Computed values

According to PBE, CdMgS2 in R3m (+1.5% biaxial strain in the (0001) plane, other dimensions held) has an energy relative to the unstrained structure of 4.089 meV per atom and a half-trace of the in-plane stress tensor (compression negative) of 1.788 GPa.
At the PBEsol level, cubic AgCu₂Sn in F4̄3m shows a ΔE_f of 0.10 eV/atom.